DFT results

| Compound | Space group | System | Method | Remark | Surface energy per unit area [J m⁻²] |
|---|---|---|---|---|---|
| Nb3MoRu | Cmcm | (010) face, 16.1 Å slab | DFT-HSE06 | doubtful: it includes the strain energy of another functional's geometry | 3.2 |
| Rh2NiAl4 | R-3m | (10-11) surface, 14.1 Å film | PET-OMat-S (machine-learned potential) | - | 1.8 |
| ZnSb2 | P21/c | (100) face, 9.8 Å slab | r²SCAN+SOC | doubtful: it includes the strain energy of another functional's geometry | 0.3 |
| La3Rh2NiSn3 | P-62m | (10-10) surface, 12.9 Å film | DFT-HSE06 | doubtful: it includes the strain energy of another functional's geometry | 1.1 |
| Rb2VF2Cl4 | C2/m | (110) surface, 22.4 Å film | r²SCAN+D3(BJ)-ATM | - | 0.1 |
| RhPdZnAl | P4mm | (110) surface, 6.4 Å film | HSE12s | doubtful: it includes the strain energy of another functional's geometry | 1.7 |
| HfZrN2 | P-6m2 | (11-20) surface, 4.7 Å film | MACE-MPA-0 (machine-learned potential) | - | 2.2 |
| TlCO2H | Pnna | (001) face, 11.7 Å slab | SevenNet-l3i5 (machine-learned potential) | - | 0.2 |
| AuAg4Sn | Amm2 | (010) surface, 9.2 Å film | AM05 | doubtful: it includes the strain energy of another functional's geometry | 1.1 |
| Ni3AgSn2Sb | Cm | (010) face, 6.2 Å slab | DFT-r2SCAN | - | 1.0 |
| GaAl3P3As | P3m1 | (11-20) face, 9.7 Å slab | DFT-r2SCAN | - | 0.9 |
| CaNi2In2 | I4/mmm | (100) surface, 4.3 Å film | vdW-DF | doubtful: it includes the strain energy of another functional's geometry | 0.9 |